Compound & Space group & Theory & Remark & Result \\
\hline
PbMnWO$_6$ & P312 & vdW-DF-C09 & doubtful: it includes the strain energy of another functional's geometry & formation enthalpy -2.03 eV atom⁻¹ \\
ZrVMoGa$_4$ & I$\bar{4}$m2 & DFT-r2SCAN & - & density of electronic states g(E) within roughly 0.2 eV on either side of the Fermi level 0.520 states/eV per atom \\